DFT results

| compound | symmetry | case | theory | density of states within about 0.2 eV of the Fermi energy [states/eV per atom] |
|---|---|---|---|---|
| monoclinic NbMo2S5Se | Cm | 2D sheet, layer count 2 | rev-vdW-DF2 | 0.382 |